First-principles data

compound	symmetry	theory	remark	highest zone-center phonon [cm⁻¹]
KGeO₆I	P312	optB88-vdW	without LO-TO splitting	634